DFT results

## polar orthorhombic (Pca21) ZrO2 with Si on 3.12% of the cation sites and Ce on 3.12% of the cation sites, stress-free, one quasi-random Zr30SiCeO64 cell
HSE06 hybrid DFT results
mean static relative permittivity at constant strain: 26.5
static dielectric tensor component ε11 at fixed strain, with 1 along the long axis a: 21.2
low-frequency dielectric constant along [010], clamped cell: 28.7
static dielectric tensor component ε33 at fixed strain, with 3 along the polar axis c: 29.7

## Sn monomer on monolayer WS2
transition-state theory on HSE06//r²SCAN+rVV10 with r²SCAN+rVV10's prefactor results
remark: the same calculation in r2SCAN+rVV10 missed its lab check on barriers
adatom hop rate per path along the easy diffusion direction at 25 °C: 1.1e+06 s⁻¹
adatom hop rate per path along the easy diffusion direction at 100 °C: 1.9e+07 s⁻¹
adatom hop rate per path along the easy diffusion direction at 250 °C: 4.6e+08 s⁻¹
adatom hop rate per path along the easy diffusion direction at 400 °C: 2.7e+09 s⁻¹

## Ge(111) with a single hydrogen atom chemisorbed on each first-layer germanium atom, etch step (*Ge)Ge(OH)3 + HCl(g) → *GeH + GeCl(OH)3(g) (HCl breaking the last Ge-Ge back bond), periodic slab with a lateral area of 1.25 nm²
transition-state theory on rev-vdW-DF2//r²SCAN+rVV10 results
remark: r2SCAN+rVV10 missed its lab check on barriers
log10 of the reaction rate per free site in s⁻¹ from the gas phase at 1 Torr and 25 °C: -15.9
log10 of the reaction rate per free site in s⁻¹ from the gas phase at 1 Torr and 250 °C: -8.4
log10 of the reaction rate per free site in s⁻¹ from the gas phase at 1 Torr and 600 °C: -4.4
log10 k (k in s⁻¹, reaction from the adsorbed state, 25 °C): -12.5
log10 k (k in s⁻¹, reaction from the adsorbed state, 250 °C): -2.1
log10 k (k in s⁻¹, reaction from the adsorbed state, 600 °C): 3.5

## Si-N cleavage reaction in silicon nitride wet etching by aqueous H2F3⁻ (model cluster Si(NH2)2(OH)-N(SiH3)2), 3 additional explicit water molecules, 1 M etchant, associative mechanism
B3LYP-D4/C-PCM results
remark: this method missed its lab check; probably overstates the barrier, as another protonated group would leave first; ωB97M-V's Si-N barriers are far below those from measured etch rates
Gibbs energy change at 25 °C on going from the structure at the foot of the ωB97M-V barrier to the one at its top: 75.3 kJ mol⁻¹

## ordered Hf0.5Zr0.5O2 in Cmmm, Fe at the Hf position (Fe(Hf))
DD-RSH-CAM results
remark: this charge state isn't settled
minimum Fe–O interatomic distance in charge state -4: 2.15 angstrom
Δr(Fe) from the lattice site, q = -4: 0.03 angstrom

## α-cristobalite SiO2(101) with 4.9 single silanols per nm², C atom (in C4H12NO3Si; bonded to 2 H, N and C; one of 2 alike) of the adsorbed product of the step O-SiH2(NEt2)* + O3 → O-SiH(NEt2)(OOOH)* (earlier: SiH2(NEt2)2 binds at O-H and loses NEt2 as HNEt2), coverage 0.61 per nm²
HSE06 ΔSCF on r²SCAN+rVV10 geometries results
remark: not checked against measurements; the product may have lower forms
C 1s CLS relative to the free SiH2(NEt2)2 molecule, C bound to 2 H, N and C: 0.01 eV

## gas-phase abstraction WH2Cp2 + O → WHCp2 + OH
r²SCAN-D4//ωB97X-D3(BJ) results
remark: the same calculation in ωB97M-V missed its lab check on transition metals' reaction enthalpies; strong spin-orbit coupling is left out
H(products) − H(reactants) at 298 K: -133.9 kJ mol⁻¹

## m-HfO2, Ta-Si pair (Ta(Hf)–Si(Hf)), charge 0, C1 symmetry, local vibrational mode: the highest of 2, mainly a stretch of O-Si
r2SCAN meta-GGA results
remark: its lab check passed, but had no case like this
harmonic vibrational frequency shift on substituting ³⁰Si for the defect's ²⁸Si: -4.2 cm^-1
¹⁶O → ¹⁸O isotope shift of the harmonic frequency for an O atom 1.67 Å from the defect Si atom: -32.8 cm^-1